compound  symmetry  system  functional  remark  result
PtSe2 bilayer with antiparallel layers shifting laterally from AbC AcB to AbC BaC stacking order  -  at 1 GPa vertical pressure, sites listed from the bottom up, capitals for anions  rev-vdW-DF2  not checked against measurements; sensitive to the choice of valence shells  E_barrier for interlayer sliding 41.06 meV per unit cell; E_barrier/A for interlayer sliding 3.440 meV/Å^2; maximum interlayer shear stress 809 MPa
single Cs atom on freestanding monolayer 1H-MoS2 with an O_S substitutional defect in the upper face  -  relaxed adsorption geometry, approach from above, periodic sheet of 81 atoms  r²SCAN+rVV10  the spin state depends on the k-mesh  HOMO energy relative to the vacuum level on the atom's side -3.59 eV; E_LUMO − E_vac (atom side) -3.52 eV
Nb7B6C3  Cmmm  relaxed using the r2SCAN functional, a the shortest axis and b the longest  LAK + Boltzmann transport with a constant mean free path  the same calculation in r2SCAN missed its lab check; so anisotropic that a polycrystal's value can lie far from the mean  nH(295 K) from the magnitude of the mean Hall coefficient 1.04 ×10²² cm⁻³; μH/λ at 295 K (mean free path λ in nm) 2.39 cm2/V·s
reaction CH3NCH(a) → CH3NC(a) + H(a) on δ-Ni2Si(100), Ni termination, b < a < c axis convention  -  -  optB88-vdW//rev-vdW-DF2  not checked against measurements  reaction energy for separately adsorbed reactants and products 0.36 eV
reaction of BCl3 with SiHCl3 to form BCl2SiCl3 and HCl in the gas phase  -  -  PBE0-D3(BJ)//ωB97X-D3(BJ)  not checked against measurements  H(TS) − H(separated reactants) at 298 K on the singlet (S = 0) surface 165.8 kJ mol⁻¹
β-Si3N4(0001) surface with OH and NH densities of 6.0 and 6.0 nm⁻², respectively  -  (cyclopentadienyl)tris(dimethylamido)hafnium adsorbed, slab cell with a surface area of 1.50 nm²  r²SCAN+rVV10  not checked against measurements; the slab has a lower form  molecular adsorption energy, E(surface + molecule) − E(surface) − E(molecule) -0.75 eV
gas-phase reaction Hf(NCO)(OMe)3 → Hf(OMe)3 + NCO  -  -  a collision-limit estimate on CCSD(T)//PBE0-D3(BJ)  not checked against measurements  upper bound on log10(k∞/s⁻¹) at 200 °C -37.8; upper bound on log10(k∞/s⁻¹) at 300 °C -27.5; upper bound on log10(k∞/s⁻¹) at 400 °C -20.3
T-phase (P42/nmc) HfO2 (001) film with 6 layers of metal ions and vacuum on both sides  -  indexing cell 3.6 Å × 3.6 Å × 5.2 Å, O-to-NH substitution density of 1 per 25 Å² per side  r²SCAN+rVV10  not checked against measurements; it may have no barrier to the lower form; only metastable  surface energy σ (mean of both faces, relative to the crystal and free NH3 and H2O at 0 K) 2.4 J/m²; ΔE vs. bulk m-phase (P21/c) and free NH3 and H2O at 0 K 760.7 meV per cation; substitution energy relative to the clean slab, per O replaced by NH, with NH3 as reactant and H2O as by-product (negative if exothermic) 0.982 eV; energy relative to the most stable structure found for this film 23 meV per cation
gas-phase dissociation MoCpBr2 → MoBr2 + Cp  -  -  ωB97M-V//ωB97X-D3(BJ)  not checked against measurements  BDE(0 K) 3.85 eV
ζ-diniobium pentoxide  -  C in an interstitial position (C_i), under the most favourable growth conditions for the dopant, Δμ_C = 0 eV relative to the elemental phase  r²SCAN with HSE06 band edges  a lower state may be missing; not checked against measurements  formation energy E_f of the defect with charge +4 for a Fermi level at the top of the valence band -9.60 eV; formation energy E_f of the defect with charge +2 for a Fermi level at the top of the valence band -2.40 eV; formation energy E_f of the defect with charge +1 for a Fermi level at the top of the valence band 1.01 eV; formation energy E_f of the defect with charge 0 for a Fermi level at the top of the valence band 4.45 eV; defect formation energy with EF halfway between the VBM and CBM -1.47 eV
low-density a-InGaZnO4 (ρ = 5.53 g/cm³)  -  O atom (bonded to 1 Ga and 2 Zn at 1.80 to 1.98 Å), quenched sample no. 7, free of defects  r²SCAN with semicore states  such values missed their lab check; a learned potential made the glass  ¹⁷O C_Q 4.01 MHz
gas-phase transition state leading from HF and cyclic OSiH2OSiH2OSiH2OSiH2 to HOSiH2OSiH2OSiH2OSiH2F  -  singlet path; second reactant: a molecular model of a siloxane ring of four Si; surface modeled: silica  ωB97X-D3(BJ)  -  length of the forming Si–F bond 1.94 Å; Si–F Mayer bond order (forming bond) 0.57
the product complex of the gas-phase reaction Hf(CH3CH2NCH3)4 + SiH3OH → Hf(CH3CH2NCH3)3(OSiH3) + CH3CH2NHCH3  -  singlet; second reactant: a molecular model of a lone silanol, in its smallest model; surface modeled: silica  ωB97X-D3(BJ)  -  entropy relative to the separated reactants at 298 K and 1 bar -185.7 J/(mol K); sum of Hirshfeld charges on the atoms of the first reactant 0.22 e
bare TiN(100)  -  reaction Mo(PhEt)2 → C16H19Mo* + H* (by C-H scission, with the H going to the surface's N; Mo(PhEt)2 = bis(ethylbenzene)molybdenum), 1.16 nm² cell, gas at 10 Pa  transition-state theory on rev-vdW-DF2//r²SCAN+rVV10  this method missed its lab check on sticking probabilities; crowded by its periodic images; with estimated vibrations  log10 of the rate constant from the adsorbed state in s⁻¹ at 250 °C 2.4
Co(CH2CHCH)(CO)3* on Al/Co-terminated CoAl(110)  -  -  optB88-vdW//rev-vdW-DF2  the same calculation in rev-vdW-DF2 missed its lab check; the program warned about an electronic state; some starts fell apart, so it may be short-lived  E_f (vs. Co(s), CH4(g), H2O(g), H2(g)) 5.91 eV
rearranged form of amorphous SiO2 with F  -  one impact of a neutral 25 eV Cl atom, incident along the normal, on a line that passes 0.56 Å from F 1.4 Å below the top and 0.92 Å from Si 2.3 Å below the top, slab at 0 K, at the moment of the greatest force on the projectile  r²SCAN+rVV10 on r²SCAN geometries  not checked against measurements; one trajectory, not a mean; a learned potential made the glass  P.E. w.r.t. the resting slab and a non-interacting projectile 8.49 eV
the reaction CCH2CH2C* → CCH2CHC* + H* on Ir(211)  -  -  rev-vdW-DF2  not checked against measurements  reaction energy for separately adsorbed reactants and products -0.06 eV
the aqueous cleavage of the Si-O bond of Si-OH at a corner of the cube Si8O12, whose other corners bear H (a cluster model of SiO2) by HF2⁻  -  3 further explicit waters, etchant at 1 mol/L, associative path  r²SCAN-D4/SMD//B3LYP-D4  this method missed its lab check  reactant-complex free energy at 25 °C, referenced to the free reactants 13.2 kJ mol⁻¹; ΔGIM relative to the sum of the isolated reactants (adduct intermediate, T = 25 °C) 2.7 kJ mol⁻¹; Gibbs free energy of TS2 (Si–O bond cleavage) relative to the separated reactants at 25 °C 52.9 kJ mol⁻¹; product-complex free energy at 25 °C, referenced to the free reactants -27.3 kJ mol⁻¹
the reaction CH3CCH* → CH3CC* + H* on Co(0001)  -  -  r²SCAN+rVV10//rev-vdW-DF2  not checked against measurements  reaction energy for separately adsorbed reactants and products 0.29 eV
In2O3 with an amorphous structure  -  In atom (neighbours O at 2.09, 2.11, 2.18, 2.26 and 2.47 Å; H at 1.83 Å; nearest metal In at 3.09 Å; 1.83 Å from the defect) at an O vacancy holding two H (charge 0; as two H on metals; the missing O was bonded to 4 In; nearest metals In at 1.8 Å, In at 2.4 Å, In at 2.5 Å, In at 3.1 Å and In at 3.7 Å)  LAK ΔSCF on r²SCAN geometries  not checked against measurements; a learned potential made the glass  In 3d core-level binding energy shift relative to the In average in the defect-free film -0.11 eV
Cu2O(100) with 5.6 bridging OH/nm² (model of native copper oxide)  -  reaction Mo(CO)6 → Mo(CO)5* + CO, lateral cell area 1.43 nm², under 10 Pa of gas  transition-state theory on r²SCAN+rVV10  this method missed its lab check on sticking probabilities  log10 of the net rate per site in s⁻¹ at 150 °C, for this reaction in the absence of competing ones -5.4; log10 of the net rate per site in s⁻¹ at 250 °C, for this reaction in the absence of competing ones -4.6; log10 of the net rate per site in s⁻¹ at 350 °C, for this reaction in the absence of competing ones -3.9; log10 of the net rate per site in s⁻¹ at 450 °C, for this reaction in the absence of competing ones -3.5
gaseous Zr(NMe2)(OH)  -  name: (dimethylamido)(hydroxo)zirconium  CCSD(T)//ωB97X-D3(BJ)  not checked against measurements; a ground state's spin is unsure  vertical ionisation energy (VIE) 6.02 eV; adiabatic ionisation potential (AIP) 5.69 eV; vertical EA 0.40 eV; adiabatic EA 0.57 eV
polar orthorhombic (Pca21) Hf0.5Zr0.5O2 with Zn on 6.25% of the cation sites and compensating vacancies on 3.12% of the O sites  -  stress-free, one quasi-random Hf15Zr15Zn2O62 cell, uniform polarization reversal through the tetragonal structure  r2SCAN meta-GGA  not checked against measurements  ferroelectric switching barrier 38.2 meV per formula unit; relative energy of the reversed state (initial state = 0, dopants not redistributed) 5.0 meV per formula unit; ½ΔP on switching, c-axis component 44.1 μC cm⁻²
CO adsorbed on a bare NiSi(010) slab, Pnma convention with the shortest lattice constant along b  -  undissociated, 0.89 molecules/nm²  r²SCAN+rVV10  the thin slab distorts; the surface is metastable, as it has a lower form  net QTAIM charge of the adsorbate -0.19 e; ΔWF on adsorption 0.04 eV
C2/m β-Ga2O3 as a free-standing (001) film of 4 cation layers  -  indexed with a = 12.2 Å, b = 3.0 Å, c = 5.8 Å, no adsorbates  one-shot HSE06 on r²SCAN+rVV10 orbitals and geometries  this method missed its lab check; it may have no barrier to the lower form; only metastable; the k-mesh can miss a band edge  bulk-referenced ionization potential on the side with the higher vacuum level 10.33 eV; ionisation energy from the bulk band edge (face with the lower vacuum level) 8.91 eV
gaseous CdC10H20N2S4 in the saturated vapor over solid Cd2(S2CNEt2)4  -  crystalline molecular solid, P21/c symmetry, primitive-cell Z = 2  r²SCAN+rVV10//rev-vdW-DF2  the same calculation in rev-vdW-DF2 missed its lab check on differences between like compounds; melting and decomposition are ignored  mole fraction at T(P_vap = 1 Torr) 1
pristine (0001) facet of Ru  -  ordered monolayer of the carboxylic acid C11H5F17O2 (R-COOH → RCOO* + ½ H2, R = 1H,1H,2H,2H-perfluorodecyl), Γ = 2.65 molecules nm⁻², 1/cell  rev-vdW-DF2  this kind of calculation missed its lab check; such tilts were far too large  angle between the chain axis and the surface normal 51 °
gaseous Al(vinyl)  -  name: vinylaluminium  binary-encounter-Bethe (BEB) theory on Hartree-Fock orbitals with an ωB97M-V threshold  not checked against measurements  total electron impact ionisation cross-section at 50 eV 8.85 Å²; total electron impact ionisation cross-section at 70 eV 8.79 Å²; total electron impact ionisation cross-section at 100 eV 8.13 Å²; total electron impact ionisation cross-section at 200 eV 6.02 Å²; total electron impact ionisation cross-section at 500 eV 3.36 Å²; total electron impact ionisation cross-section at 1000 eV 2.00 Å²
interstitial H near the interface of nitrided SiO2 on the polar faces of 4H-SiC  -  1.1 Å into the amorphous SiO2 from interface 1, the Si face, (0001), of 4H-SiC against nitrided SiO2, bonded to 1 C at charge +2, bonded to 1 Si at charge -1, Fermi level at the VBM of 4H-SiC, against H2 molecules  r2SCAN meta-GGA  one site in one model; includes a wider rearrangement of the stack; not checked against measurements  formation energy for a defect charge of +2 -1.40 eV
dinickel boride  I4/mcm  -  PBEsol + Boltzmann transport  the same calculation in r2SCAN missed its lab check  λa at 295 K, electron mean free path from (ρλ)_a/ρph,a 9.74 nm; c-axis electron mean free path at 295 K, ρλ/ρph 9.76 nm; current-weighted electron mean free path along the a axis at 295 K 11.2 nm; electron mean free path along [001], weighted by contribution to the current, at 295 K 11.3 nm
Al(CH3CH(CH2)CH3)(Me-amd)(ads) → Al(CH3CH(CH2)CH3)(ads) + Me-amd(ads) on RhAl(110) (Al/Rh termination)  -  Me-amd: N,N'-dimethylacetamidinate  rev-vdW-DF2  this method puts whole depositions too far uphill  reaction energy for separately adsorbed reactants and products 0.27 eV
isolated neutral Ag–La atom pair  -  lowest state found, V(r)/(Z_1Z_2e²/4πε_0r)  scalar-relativistic r²SCAN  not checked against measurements  φ(r = 0.35 Å) 0.0868; φ(r = 0.4 Å) 0.0691; φ(r = 0.45 Å) 0.0559; φ(r = 0.5 Å) 0.0457; φ(r = 0.6 Å) 0.0305; φ(r = 0.7 Å) 0.0207